First-principles data

a regular Si-N bond near the interface of nitrided SiO2 on the polar faces of 4H-SiC, 0.3 Å into the amorphous SiO2 from interface 1, the Si face, (0001), of 4H-SiC against nitrided SiO2, total charge 0, reaction: Si-N + HF → Si-F + H-N
functional: HISS
remark: one path at one site in one model; an end point may not be fully relaxed; the path dips below its start; not checked against measurements
relative energy of the initial state (zero: separated neutral site and HF gas molecule): 0.54 eV